Calculations on ZrTiAs (I4/mmm, No. 139) with DFT-r2SCAN yield a Tc assuming an effective Coulomb repulsion μ* of 0.10 of 0.00 K and a Tc assuming an effective Coulomb repulsion μ* of 0.16 of 0.00 K.
With DFT-r2SCAN, we obtain for Ti3ZnC (Pm-3m, No. 221) a Tc assuming an effective Coulomb repulsion μ* of 0.10 of 0.18 K and a Tc assuming an effective Coulomb repulsion μ* of 0.16 of 0.00 K.